When Cu3In (space group P63/mmc) is calculated with r2SCAN, the net magnetic moment μ is 0.0 Bohr magnetons per atom.
We ran Boltzmann equation in r²SCAN+rVV10, with Si's mass set to 72.6 on Be3SiAs2Te2 (space group P-4m2) (temperature: 300, mass of: Si, mass: 72.6) and found that its coherence fraction κ_C/(κ_P + κ_C) at 300 K from r2SCAN BTE calculations with one element's mass modified is 0.08 %, its r2SCAN BTE 4ph share of heat-carrying phonon scattering at T = 300 K with mass substitution on one element is 8.4 %, its phonon mean free path at 50% cumulative lattice thermal conductivity at 300 K (BTE, r2SCAN, one element's mass changed) is 147.9 nm, its lattice thermal conductivity along the a axis at 300 K from the Boltzmann transport equation in r2SCAN with the atomic mass of one element changed is 63.58 W/mK, its κ_l,b (300 K, BTE, r2SCAN, mass substitution on one element) is 63.58 W/mK and its κ_L along c at 300 K (r2SCAN BTE, mass of one atomic species changed) is 37.94 W/mK.
When skutterudite RhSb3 is calculated with r2SCAN, the incompressibility is 98 GPa. In experiments on it, the bulk modulus is 95 GPa (skutterudite, powder, 298 K, Birch fit below 10 GPa, B0' fixed at 6, high-pressure XRD).
We ran r²SCAN+rVV10 on CsCu2NbTe4 (space group C2) (temperature: 300) and found that its lattice thermal conductivity along the most conductive direction at 300 K (BTE, r2SCAN) is 0.99 W/mK, its isotropic average of the lattice thermal conductivity tensor at 300 K without isotopic disorder (phonon Boltzmann equation, r2SCAN meta-GGA) is 0.64 W/mK, its four-phonon scattering fraction for heat-carrying modes at 300 K from the Boltzmann transport equation with r2SCAN is 15.6 %, its phonon mean-free-path at a normalised accumulated thermal conductivity of 0.5 at 300 K (Peierls–Boltzmann equation, r²SCAN) is 14.7 nm, its lattice thermal conductivity along the a axis at 300 K from the Boltzmann transport equation with r2SCAN is 0.33 W/mK and its κ_L along b at 300 K (r2SCAN, phonon BTE) is 0.99 W/mK.